First-principles data

[r2SCAN ΔSCF on r2SCAN+rVV10 geometries] hydroxylated monoclinic HfO₂(1̄11) surface (2.3 terminal OH/nm², 2.3 bridging OH/nm²), C atom (in C6H17HfN2O; bonded to 3 H and C; one of 2 alike) of the adsorbed product of the step O-Hf(NEtMe)3* + H2O → O-Hf(NEtMe)2(OH)* + HNEtMe (earlier: Hf(NEtMe)4 binds at O-H and loses NEtMe as HNEtMe), coverage 0.76 × 10¹⁴ cm⁻² (remark: its lab check passed, but had no case like this; the product may have lower forms): binding energy Eb of the carbon 1s level with respect to the vacuum level of the surface without adsorbates (calibrated to one measured line) = 290.01 eV
[HSE06 ΔSCF on r2SCAN+rVV10 geometries] α-cristobalite SiO₂(101) with 4.9 Q³ silanols/nm², C atom (in C4H11O2Si; bonded to 3 H and C) of the adsorbed product of the step O-Si(nPr)(OMe)2* + H2O → O-Si(nPr)(OH)(OMe)* + MeOH (earlier: Si(nPr)(OMe)3 binds at O-H and loses OMe as MeOH), coverage 0.61 × 10¹⁴ cm⁻² (remark: its lab check passed, but had no case like this; the product may have lower forms): binding energy Eb of the carbon 1s level with respect to the vacuum level of the surface without adsorbates (calibrated to one measured line) = 290.09 eV
[RPBE ΔSCF on r2SCAN+rVV10 geometries] 0.5 ML O(3-fold hollow)/Mo(110)-(2×1), C atom (in CH3; bonded to 3 H, and to 3 Mo of the surface) of reacted InMe3 (split into CH3In (on Mo) and 2 × CH3 (on Mo)), coverage 0.89 × 10¹⁴ cm⁻² (remark: its lab check passed, but had no case like this; other products may be lower): C 1s XPS peak position on a Fermi-referenced binding-energy scale calibrated with one measured line = 284.03 eV
[r2SCAN ΔSCF on r2SCAN+rVV10 geometries] Ir(111) with one fcc-bound O atom per four top-layer Ir atoms (2×2 periodicity), C atom (in C10H10Co2O4; bonded to H, C and Co, and to Ir of the surface) of reacted dicobalt hexacarbonyl tert-butylacetylene (split into C10H10Co2O4 (on Ir), CO (on Ir and O) and CO2 (with O from the slab, with no bond to the surface)), coverage 0.98 × 10¹⁴ cm⁻² (remark: its lab check passed, but had no case like this; other products may be lower): C 1s XPS peak position on a Fermi-referenced binding-energy scale calibrated with one measured line = 283.03 eV